Calculations on Fe2NiZnP [P4/mmm, #123] with GGA-PBEsol (remark: not the ground state) yield an elastic constant C44 of 1.47 GPa, a largest spin moment on one atom of 1.956 μB, a shear modulus (Hill average) of 31.32 GPa, a Young's modulus (Hill average) of 86.54 GPa and a Poisson's ratio (Hill average) of 0.382. Calculations on La2NiCu [P4/mmm, #123] with OFR2 (remark: doubtful: it includes the strain energy of another functional's geometry) yield an energy relative to the P21/m structure of 77.03 meV/atom.